DFT results

| Compound | Space group | System | Theory | Remark | Result |
|---|---|---|---|---|---|
| TiRuIr6 | P4/mmm | - | SCAN | - | mean density of states in a window of roughly ±0.2 eV centred on EF 0.721 states/eV per atom |
| TiPt4Al | Cmmm | +1% biaxial strain in the (001) plane | EAM (force field) | doubtful: it relaxed to a cell whose proportions differ from the given one's by over 8%; without LO-TO splitting | top zone-centre optical mode 301 1/cm |
| Au1 Pd2 Zn1 | P4/mmm | - | DFT-r2SCAN | doubtful | average Fermi velocity 6.133 10⁵ m/s |
| lithium hydride | R3m | (0001)-plane biaxial strain: -3% | r²SCAN+D4 | - | E(ε) − E(0) 5.382 meV per atom; mean in-plane stress (negative in compression) -3.797 GPa |
| scandium triiodide | R-3 | (0001)-plane biaxial strain: -1.5% | r²SCAN+D3(BJ) | - | E(ε) − E(0) 2.476 meV per atom; mean in-plane stress (negative in compression) -0.712 GPa |
| Au2 Bi1 Cu1 In1 | P3m1 | - | DFT-PBEsol | without LO-TO splitting | top zone-centre optical mode 157 1/cm |
| Ba2 Cu2 Hf1 Se5 | C2/m | - | DFT-r2SCAN | doubtful: the gap is so narrow that the bands may be inverted | electron band mass 0.40 m0 |
| Au1 Rh1 S2 | R-3m | - | optB88-vdW | - | electron band mass 0.32 m0 |
| Au1 Ba2 Sr1 | Amm2 | - | MACE-MPA-0 (machine-learned potential) | - | incompressibility 15 GPa |
| Br5 Cl1 Cs2 Ge1 | I4mm | - | DFT-PBEsol | - | mean atomic volume 33.0 Å³ per atom |
| Mg2 S1 Te3 Zn2 | Pm | - | DFT-r2SCAN | without LO-TO splitting | top zone-centre optical mode 315 1/cm |
| Ag1 Pt4 Ti5 | Pmmm | - | MACE-MPA-0 (machine-learned potential) | - | θD from elastic constants 289.2 K |
| Bi1 Br1 Te1 | P3m1 | - | DFT (LDA) | - | mean atomic volume 32.5 Å³ per atom |
| Hf2 Rh1 Zr1 | P4/mmm | - | rMGGAC | - | mean density of states in a window of roughly ±0.2 eV centred on EF 0.909 states/eV per atom |
| Ba1 Pt4 Zn1 | F-43m | - | MS-PBEl | - | mean atomic volume 18.7 Å³ per atom |
| In5 N6 Sc1 | P31m | - | evGW@r²SCAN | - | calculated smallest direct gap 1.312 eV |